At the HSE06 hybrid DFT level, the B–Cr complex (B_Si–Cr_i) in Si (silicon) (charge 0, spin 5/2, about C3v symmetry, nucleus: Si with 4 Si at 2.34 to 2.46 Å and 1 Cr at 2.48 Å, 2.48 Å from the atom with the most spin, mean of 3 alike) (remark: the isotropic part lacks core polarization) shows an isotropic ²⁹Si hyperfine parameter A_iso of 7.60 MHz and a ²⁹Si anisotropic hyperfine parameter b (with A∥ = a + 2b) of -0.87 MHz.